First-principles data

HSE06 hybrid DFT run on amorphous indium gallium oxide (1:5 In:Ga) with one O replaced by Cl (remark: a learned potential made the glass; not checked against measurements) finished: standard deviation over sites of the reaction energy of filling the O vacancy (from ½Cl2, charge 0 when empty and +1 when filled, Fermi level at the conduction band minimum) = 0.45 eV